DFT results

## amorphous SiO$_2$ surface bearing 4.1 OH groups per nm², reaction O-H* + MoCl5 → O-MoCl4* + HCl at a full inhibitor layer of dichlorodimethylsilane (bound by SiMe2Cl2 + H* → SiC2H6Cl* + HCl; 2.8 per nm²), less one molecule per cell,, 1.45 nm² supercell, gas pressure 10 Pa
transition-state theory on r2SCAN+rVV10 results
remark: not checked against measurements; one patch of a glass that a learned potential made; the slab has a lower form; with estimated vibrations
Arrhenius activation energy E$_a$ with the adsorbed state as initial state, T = 400 °C: 0.78 eV
log10 of the prefactor of the reaction from the adsorbed state in s⁻¹ at 400 °C: 11.6
log k (base 10, k in s⁻¹) for the surface reaction from the adsorbed state at 400 °C: 5.8
log10 of the rate constant of the reverse reaction in s⁻¹ at 400 °C: 6.4
Arrhenius activation energy for desorption of the gaseous product at 400 °C: 0.20 eV
log10 of the pre-exponential of the product desorption step in s⁻¹ at 400 °C: 14.3

## amorphous Si3N4 with 4.3 F and 4.3 NH per nm², reaction Mo(CO)6 → Mo(CO)5* + CO, 1.16 nm² cell, gas at 10 Pa
transition-state theory on r2SCAN+rVV10 results
remark: this method missed its lab check on sticking probabilities; its edge-sharing tetrahedra may be unusually reactive; one patch of a glass that a learned potential made; the slab has a lower form
Arrhenius activation energy E$_a$ with the adsorbed state as initial state, T = 250 °C: 1.34 eV
log10 of the prefactor of the reaction from the adsorbed state in s⁻¹ at 250 °C: 13.1
log k (base 10, k in s⁻¹) for the surface reaction from the adsorbed state at 250 °C: 0.3
log10 of the rate constant of the reverse reaction in s⁻¹ at 250 °C: 6.0
log10 of the reactive sticking coefficient at 250 °C: -11.9

## amorphous HfO2 with 6.7 OH per nm², reaction O-H* + Hf(OtBu)4 → O-Hf(OtBu)3* + tBuOH (Hf(OtBu)4 = tetrakis(tert-butoxo)hafnium) at a full inhibitor layer of (dimethylamino)trimethylsilane (bound by SiMe3(NMe2) + H* → SiC3H9* + C2H7N; 2.5 per nm²), less one molecule per cell,, 1.19 nm² cell, gas at 10 Pa
transition-state theory on rev-vdW-DF2//r2SCAN+rVV10 results
remark: not checked against measurements; crowded by its periodic images; one patch of a glass that a learned potential made; with estimated vibrations
Arrhenius activation energy E$_a$ with the adsorbed state as initial state, T = 250 °C: 1.56 eV
log k (base 10, k in s⁻¹) for the surface reaction from the adsorbed state at 250 °C: -5.1

## amorphous Al2O3 with 7.2 OH per nm², reaction MoCl5 → MoCl4* + Cl* at a full inhibitor layer of iodoethane (bound by EtI + H* → C2H5* + HI; 4.5 per nm²), less one molecule per cell,, 1.11 nm² cell, gas at 10 Pa
transition-state theory on HSE06-D3(BJ)//r2SCAN+rVV10 results
remark: not checked against measurements; a higher saddle may lie on the way; an unconfirmed saddle; one patch of a glass that a learned potential made; the slab has a lower form; with estimated vibrations
Arrhenius activation energy E$_a$ with the adsorbed state as initial state, T = 400 °C: 0.40 eV
log k (base 10, k in s⁻¹) for the surface reaction from the adsorbed state at 400 °C: 9.1
base-10 logarithm of the per-site forward rate in s⁻¹ at 400 °C, assuming no reverse reaction: 1.8

## Ru (0001), bare, reaction Hf(NEtMe)4 → C12H31HfN4* + H* (by C-H scission; Hf(NEtMe)4 = tetrakis(ethylmethylamido)hafnium) at a full inhibitor layer of trimethoxy(propyl)silane (bound by Si(nPr)(OMe)3 → SiC6H15O3* + ½ H2; 1.9 per nm²), 1.57 nm² supercell, gas pressure 10 Pa
transition-state theory on r2SCAN+rVV10 results
remark: not checked against measurements; an unconfirmed saddle; the inhibitors move aside, over an unknown barrier; with estimated vibrations
Arrhenius activation energy E$_a$ with the adsorbed state as initial state, T = 250 °C: 0.88 eV
log10 of the prefactor of the reaction from the adsorbed state in s⁻¹ at 250 °C: 9.7
log k (base 10, k in s⁻¹) for the surface reaction from the adsorbed state at 250 °C: 1.3
log10 of the rate constant of the reverse reaction in s⁻¹ at 250 °C: 5.1
log10 of the reactive sticking coefficient at 250 °C: -11.5

## bare W(110), reaction Hf(NMe2)4 → C8H23HfN4* + H* (by C-H scission; Hf(NMe2)4 = tetrakis(dimethylamido)hafnium) at a full inhibitor layer of C6H6 (bound by C6H6 → C6H5* + ½ H2; 2.7 per nm²), 1.48 nm² cell, gas at 10 Pa
transition-state theory on r2SCAN+rVV10 results
remark: not checked against measurements; with estimated vibrations
Arrhenius activation energy E$_a$ with the adsorbed state as initial state, T = 250 °C: 1.44 eV
log10 of the prefactor of the reaction from the adsorbed state in s⁻¹ at 250 °C: 8.5
log k (base 10, k in s⁻¹) for the surface reaction from the adsorbed state at 250 °C: -5.4
log10 of the reactive sticking coefficient at 250 °C: -16.3

## Cu (111), bare, reaction Hthd → thd* + H* (by O-H scission; Hthd = 2,2,6,6-tetramethyl-3,5-heptanedione (enol)), 1.48 nm² supercell, gas pressure 10 Pa
transition-state theory on rev-vdW-DF2//r2SCAN+rVV10 results
remark: this method missed its lab check on sticking probabilities
Arrhenius activation energy E$_a$ with the adsorbed state as initial state, T = 250 °C: 0.98 eV
log k (base 10, k in s⁻¹) for the surface reaction from the adsorbed state at 250 °C: 3.8
log10 of the rate constant of the reverse reaction in s⁻¹ at 250 °C: 4.6
log10 of the reactive sticking coefficient at 250 °C: -7.3